Calculations on Th3Ni2S2 (R-3m, rhombohedral) (no spin) with DFT (r2SCAN) yield a density of 9.61 g/cm³, a cohesive energy of 6.03 eV/atom and a states at Fermi level of 0.945 per eV per atom. Calculations on Ta2Mo3B4 (Pmmn, orthorhombic) (no spin) with DFT (PBE) yield a formation energy of -0.59 eV/atom.